Q: What does HISS give for O vacancy with added N near the amorphous SiO₂/amorphous InGaZnO₄ interface (model 2) (distance from interface 2 into the amorphous SiO₂: 0.5 Å) (remark: one site in one model; includes a wider rearrangement of the stack; an unsure charge correction; the same calculation in HSE06 missed its lab check)?
A: The ε(+4/+3) − E_VBM, a-InGaZnO₄ is 1.32 eV.